First-principles data

Crystal  Symmetry  System  Functional  Remark  Result
amorphous Ga-Zn oxide (Ga:Zn = 1:2)  -  O atom (bonded to 1 Ga and 2 Zn; 2.45 Å from the defect) at interstitial H (charge -1; as a hydroxyl; nearest metals Zn at 2.2 Å, Zn at 2.4 Å, Zn at 2.4 Å, Zn at 2.4 Å and Zn at 2.7 Å)  r²SCAN  such values missed their lab check; a learned potential made the glass; metals trap two of the electrons, and in HSE06 such forms are almost never as stable as charge +1; includes a lasting rearrangement of the glass  electric quadrupole coupling constant C_Q of the O-17 nucleus 4.22 MHz; η (EFG) 0.48
hydroxylated α-Al2O3(0001), with 15.3 bridging OH per nm²  -  P atom (in a molecule with no bond to the surface; bonded to 3 O and C) of intact adsorbed BuPO3H2, coverage 0.73 per nm²  r2SCAN+rVV10  -  shortest P–O bond length 1.50 Å; P-O bond length (max) 1.58 Å; interatomic distance between bonded P and C atoms 1.79 Å; Δz above the uppermost heavy atom of the adsorbate-free surface 2.9 Å
clean wurtzite ZnO(10-10)  -  surface O atom (bonded to 4 Zn; 0.2 Å below the adsorbate-free surface's top heavy atom) beside reacted SiH2I2 (split into H2ISi (on O and Zn) and I (on Zn)), coverage 0.75 per nm²  PBEsol ΔSCF on r2SCAN+rVV10 geometries  its lab check passed, but had no case like this; other products may be lower  O 1s binding energy (referenced to the vacuum level of the adsorbate-free surface, calibrated to one measured line) 535.14 eV; EB(O 1s) − EB(substrate O 1s) -0.47 eV
MgZnO2  Pmc21  Ca_Mg defect, an ordered alloy  r2SCAN with HSE06 band edges  -  q_max (stable charge states) 1 e; minimum stable charge q_min 0.00 e
amorphous oxide of In and Ga in the atomic ratio 1:2  -  Ga atom (neighbours O at 1.90, 1.98, 2.04 and 2.04 Å; H at 1.57 Å; nearest metal Ga at 3.12 Å; 1.57 Å from the defect) at an O vacancy holding two H (charge 0; as two H on metals; the missing O was bonded to 1 In and 2 Ga; nearest metals Ga at 2.0 Å, Ga at 2.2 Å, In at 2.3 Å, Ga at 2.8 Å and Ga at 3.5 Å)  LAK on r2SCAN geometries  such values missed their lab check; a learned potential made the glass  ⁷¹Ga quadrupole coupling constant (C_Q) -21.1 MHz; η (EFG) 0.39
β-gallium oxide  -  S_O defect, charge +4, on the O site with 3 Ga at 1.84 to 1.94 Å, atom: Ga with 4 O at 1.86 to 2.06 Å and 1 S at 2.39 Å, 2.3 Å from the defect  HSE06 ΔSCF on r2SCAN geometries  such values missed their lab check, which had only other elements; metastable, as the same atoms form a lower defect  Ga 2p BE shift referenced to the same crystallographic site in the pristine host 2.12 eV; ΔEB(Ga 2p) relative to the perfect-crystal Ga site average 2.08 eV
amorphous Y2Si2O7  -  one H2 molecule, at one cell's bottleneck, in a ring of 3 Y, 3 Si and 6 O atoms, centred 1.97 Å from the nearest atom of the undisturbed glass, closest contact H to O 1.90 Å  transition-state theory on r2SCAN+rVV10  not checked against measurements; a learned potential made the glass; uncertain by an order of magnitude or more; a real film may be far more permeable  log10 of that cell's dilute-gas permeability in mol/(m s Pa) at 25 °C -30.0; log10 of that cell's dilute-gas permeability in mol/(m s Pa) at 200 °C -23.9; log10 of that cell's dilute-gas permeability in mol/(m s Pa) at 400 °C -20.8; log10 of that cell's dilute-gas permeability in mol/(m s Pa) at 900 °C -17.6
zinc-blende gallium arsenide  -  H_i–As_Ga complex, charge 0, spin 1/2, about C3v symmetry, nucleus: H with 1 As at 1.56 Å, part of the defect, 2.83 Å from the atom with the most spin  PBEsol on HSE06 geometries  this charge is never the stable one  ¹H isotropic hyperfine coupling constant 4.44 MHz; ¹H dipolar hyperfine coupling T (A∥ = a_iso + 2T) 0.62 MHz; atomic spin population (Voronoi partitioning) 0.012 electrons
Ca-doped wurtzite Zn0.67Mg0.33O with Ca on 16.7% of cation sites  -  stress-free, one quasi-random Zn24Mg16Ca8O48 cell, uniform polarization reversal through the layered hexagonal structure  r2SCAN+rVV10  this method missed its lab check; probably an upper bound; real films switch at far lower fields  Ec,int from the path's maximum slope, forward direction 6.5 MV/cm; intrinsic coercive field from the maximum slope of the switching path, backward 7.4 MV/cm
gas-phase dissociation Mg(OH)(acac)⁻ → Mg(OH)⁻ + acac  -  acac: acetylacetonato  ωB97M-V//ωB97X-D3(BJ)  not checked against measurements  reaction energy for dissociation at 0 K 4.26 eV
reaction Rh(Cp)* + O* → Rh(cyclo[CCHCHCHCH])* + OH* on Rh(100)  -  -  RPBE//rev-vdW-DF2  -  activation barrier with respect to the separately adsorbed reactants 1.67 eV
otherwise uncovered (10-10) surface of GaN  -  reaction Al(CH3)2* + H* → AlCH3* + CH4(g) (elimination from an adsorbed fragment; the group's CH3 leaves with the other site's H) at two bonded surface atoms (Ga-H and N-Al(CH3)2), 1.32 nm² cell  ωB97M-V//r2SCAN+rVV10  not checked against measurements; the surface rearranged as it relaxed  ΔE_des of the gaseous product 0.35 eV
CH3 adsorbed on Mo(110) precovered with 5.3 Cl per nm²  -  1.12 nm² cell  RPBE//rev-vdW-DF2  the same calculation in rev-vdW-DF2 missed its lab check on clean surfaces; the layer rearranges into a higher form than its reference, and a lower one may exist  surface binding energy of the adsorbate, Eb (negative if bound) -1.38 eV; ΔΔE_ads vs. clean surface (positive = weaker binding) 0.66 eV
F-43m AlSb host with beryllium incorporated at 3.12% of the aluminum lattice positions (5.4×10²⁰ cm⁻³)  -  periodic array of neutral dopants, at the undoped r2SCAN+rVV10 lattice, no spin-orbit coupling  LAK on r2SCAN geometries  the same calculation in HSE06 missed its lab check  theoretical band gap change of the undoped host at the same hole concentration in a jellium background 0.014 eV; m*_opt (undoped host + jellium, same hole concentration) 0.422 m_e; unscreened plasma energy of the undoped host at the same hole concentration with a jellium background 1.32 eV
4H-silicon carbide  -  Mg_Si–B_Si complex, 4H polytype, charge 0, spin 3/2, on the quasi-cubic site of Si and the quasi-cubic site of Si, about C1 symmetry, nucleus: Si with 4 C at 1.88 to 1.90 Å, 1.88 Å from the atom with the most spin  DD-PBE0 on HSE06 geometries  the ground state is unsure; the isotropic part lacks core polarization  ²⁹Si isotropic hf coupling (Axx + Ayy + Azz)/3 10.8 MHz; A_dip(²⁹Si) (A∥ = A_iso + 2A_dip) -0.43 MHz
titanium diboride (TiB2)  P6/mmm  lanthanum diffusion by exchange with a vacancy, on Ti's site, paired with a vacancy of Ti  r²SCAN  -  q_Bader(La) at the transition state 1.20 e; local magnetic moment on La in the transition state 0 Bohr magnetons; relaxation volume ΔV_rel at the transition state 22.1 Å³; d_min(La-B) at the TS 2.48 Å; d_min(La-Ti) at the TS 2.99 Å
(101)-oriented α-cristobalite SiO2 with 4.9 single surface silanol groups per square nanometer  -  etch step (*O)HfF3 + H2O(g) → *OH + HfF3(OH)(g) (H2O breaking the last Hf-O back bond; once the site has reacted with 2 HF; Hf in place of the reacting Si atom; the site also has a dative bond to *OH), 1.63 nm² cell  RPBE//r2SCAN+rVV10  r2SCAN+rVV10 missed its lab check on barriers; a higher saddle may lie on the way; a lower path may exist; the reference surface relaxed to a lower form; the saddle covers only part of the step  forward barrier from the adsorbed state 1.11 eV; ΔE‡ measured from the separated reactants 0.88 eV; overall barrier height (greatest energy of any state above any preceding one, desorption steps included) 1.11 eV
interstitial H near the interface of amorphous SiO2 on β-Ga2O3(010)  -  1.6 Å into the amorphous SiO2 from interface 2, bonded to 1 O at charge +1, bonded to 1 Ga at charge -1  HISS  one site in one model; its depth differs with its charge; the same calculation in HSE06 missed its lab check  (+1/-1) charge transition level above the VBM of β-Ga2O3 4.43 eV
Mg adatom on Ru(10-10)  -  -  transition-state theory on PBEsol  the same calculation in r2SCAN+rVV10 missed its lab check on barriers  surface-diffusion hop rate per path, lowest-barrier direction, 25 °C 4.5e+10 s⁻¹; surface-diffusion hop rate per path, lowest-barrier direction, 100 °C 1.1e+11 s⁻¹
shorted metal-ferroelectric-metal structure of Pca2_1 Hf0.5Zr0.5O2(001) with Ti-terminated TiN(111) as top and bottom electrodes  -  8 cation planes thick, ordered alloy, rock-salt TiN strained to fit the film, abrupt single-domain model, polarization counted from cubic fluorite, with Ti in place of all the outermost cations at its top interface  LDA on r2SCAN+rVV10 geometries  not checked against measurements; sensitive to spin; electrons in the film probably pin an interface's barrier  change in mean electron barrier of both interfaces on polarization reversal (Pup − P_down) -0.06 eV
HfO2:Al (Pca2₁, 12.5% cation-site substitution, 3.12% of O sites vacant for charge balance)  -  (001) film at -2% biaxial strain, one quasi-random Hf28Al4O62 cell, uniform polarization reversal with oxygen crossing the cation planes, through Pbcm  r2SCAN+rVV10  this method missed its lab check; a more distorted form of the stress-free polar phase is lower; real films switch at far lower fields  Ec,int from the path's maximum slope, forward direction 18.0 MV/cm; intrinsic coercive field from the maximum slope of the switching path, backward 18.2 MV/cm
silicon-I  -  Te_Si–Pt_Si complex, charge +1, spin 1/2, about Cs symmetry, nucleus: Si with 4 Si at 2.35 to 2.36 Å, 5.88 Å from the atom with the most spin, mean of 2 alike  r2SCAN on HSE06 geometries  -  atomic spin population (Voronoi partitioning) 0.032 electrons
H diffusion along the Σ3 (112)[1-10] symmetric tilt grain boundary in fcc Ir  -  -  r²SCAN  this method missed its lab check  activation energy Q for diffusion parallel to [1-10], incl. any defect formation 0.16 eV; activation energy Q for diffusion parallel to [11-1], incl. any defect formation 0.78 eV; activation energy in the easiest direction minus the bulk value -0.14 eV; Ea,gb(min) − Ea,bulk + ΔE_seg -0.85 eV
HfZrO4  Pc  C on O's site next to Y on Zr's site, polar orthorhombic phase, Hf and Zr in alternate (001) planes, charge -1, on the O site with 2 Hf at 2.13 to 2.25 Å and 2 Zr at 2.13 to 2.26 Å, atom: C with 1 O at 1.59 Å, 2 Hf at 2.11 to 2.32 Å, 1 Zr at 2.12 Å and 1 Y at 2.45 Å, part of the defect  r²SCAN  -  net Bader charge on C in the ground state -1.03 e